Calculated properties

r²SCAN on HSE06 geometries gives the point defect Co_Hf in m-HfO₂ (charge 0, spin 5/2, about C1 symmetry, nucleus: O with 1 Co at 1.85 Å and 2 Hf at 2.09 to 2.16 Å, 1.85 Å from the atom with the most spin) (remark: a lower, rearranged state exists) a quadrupole coupling eQVzz/h of ¹⁷O of -1.59 MHz and a net spin on the atom (in its Voronoi cell) of 0.360 electrons.
hybrid DFT (HSE06) predicts that interstitial F in a non-crystalline In-Ga-Zn mixed oxide (In:Ga:Zn = 2:1:1 by moles of metal) (fluoride site at q = -1, F–In bond lengths 2.14 and 2.22 Å, Fermi level at the CBM, referenced to ½F₂) (remark: a learned potential made the glass; not checked against measurements; one site in one model) has a formation energy (charge -1) of -3.23 eV.
PBE0-D3(BJ) gives the gas-phase reaction Si(NMe2)3(OSiMe3) → Si(NMe2)3 + OSiMe3 (remark: not checked against measurements) a bond dissociation enthalpy at 298 K of 560.5 kJ/mol and a reaction entropy at 298 K and 1 bar of 213 J/(mol K).
r²SCAN-D4//ωB97X-D3(BJ) predicts that dissociative electron capture by gaseous YOCl to give YCl + O⁻ (remark: not checked against measurements) has a thermochemical threshold energy at 0 K of 5.64 eV.